trigonal Mn2Rh3Sb [P-3m1], vanadium substituting for Mn, 1 of 12 replaced by DFT-r2SCAN (remark: doubtful: it includes the strain energy of another functional's geometry) → substitution energy 0.78 eV
orthorhombic CsHg2InSe4(0 1 0) slab [I222], 12.6 Å slab by PET-MAD-S 1.6+D3(BJ) (machine-learned potential) → surface energy σ 0.23 J/m^2